Simulation summary

When the N 1s photoelectron line of η-Mn₃N₂ (reference: TiN, in space group 225) is calculated with DFT (r2SCAN), the binding energy from the Fermi level is 396.78 eV, the binding energy shift is -0.39 eV, the initial state part of the shift is -0.18 eV and the screening part of the shift is -0.21 eV.
We ran DFT (r2SCAN) on the Co 2p photoelectron line of B2 CoFe [Pm3̄m, No. 221] (reference: CoTe2, in space group 164) and found that its binding energy from the Fermi level is 779.06 eV, its binding energy shift is 1.00 eV, its initial state part of the shift is 1.08 eV and its screening part of the shift is -0.08 eV.
We ran DFT (r2SCAN) on the Ti 2p photoelectron line of N₄Ti₃V [Pm3̄m, No. 221] (reference: titanium, in space group 194) and found that its binding energy from the Fermi level is 454.87 eV, its binding energy shift is 1.07 eV, its initial state part of the shift is 1.14 eV and its screening part of the shift is -0.07 eV.
When the Zr 3d photoelectron line of Ge₄Zr₅ [P4₁2₁2, No. 92] (reference: zirconium, in space group 194) is calculated with DFT (r2SCAN), the binding energy from the Fermi level is 178.84 eV, the binding energy shift is 0.04 eV, the initial state part of the shift is -0.02 eV and the screening part of the shift is 0.06 eV.
When the O 1s photoelectron line of CaMn₃O₁₂V₄ [C2/m, No. 12] (reference: IrO2, in space group 136) is calculated with DFT (r2SCAN), the binding energy from the Fermi level is 529.64 eV, the binding energy shift is -0.36 eV, the initial state part of the shift is -0.72 eV and the screening part of the shift is 0.36 eV.
We ran DFT (r2SCAN) on the Mo 3d photoelectron line of tetragonal BMo (reference: molybdenum, in space group 229) and found that its binding energy from the Fermi level is 228.12 eV, its binding energy shift is 0.22 eV, its initial state part of the shift is 0.31 eV and its screening part of the shift is -0.09 eV.
When the Zn 2p core level of Ti3Zn3N [Fd-3m] (reference: zinc, in space group 194) is calculated with DFT (r2SCAN), the binding energy from the Fermi level is 1021.39 eV, the binding energy shift is -0.41 eV, the initial state part of the shift is -0.14 eV and the screening part of the shift is -0.26 eV.
We ran DFT (r2SCAN) on the C 1s photoelectron line of Al₄C₄Hf [P3̄m1, No. 164] (reference: graphite, in space group 194) and found that its binding energy from the Fermi level is 281.24 eV, its binding energy shift is -3.16 eV, its initial state part of the shift is -2.32 eV and its screening part of the shift is -0.84 eV.